Simulation summary

MgPb4SnSe5S (space group Pm)
functional: GGA-PBE
mixing energy relative to MgPb₄SnS₆ and MgPb₄SnSe₆ in the P2/m structure: 2.260 meV atom⁻¹